{"formula": "Ni₂GeSi", "sg": "Pmc2₁", "case": "uniaxial [010] strain of -1.5%", "xc": "r2SCAN", "cell volume per atom [Å³ per atom]": 12.5}